ωB97M-V//r2SCAN+rVV10 gives Ti(OtBu)4 adsorbed on hydroxylated α-Al2O3(0001), with 15.3 bridging OH per nm² (coverage 0.73 per nm², intact) (remark: not checked against measurements) an adsorption energy (negative if bound) of -1.20 eV.
ωB97X-D3(BJ) gives the TS of HfI4(g) + Si(OH)(NH2)3(g) → Hf(OSi(NH2)3)I3(g) + HI(g) (singlet path; second reactant: a molecular model of a silanol on nitride; surface modeled: silicon nitride) (remark: another of the model's groups binds in the highest saddle, which may lie too low) a modulus of the imaginary frequency ω‡ of 587 cm⁻¹, a d(Hf–N) of the additional bond between the reactants of 2.37 angstrom, a Hf-N Mayer bond order (extra bond between the reactants) of 0.47 and a Hirshfeld partial charge summed over the first reactant's atoms of -0.08 e.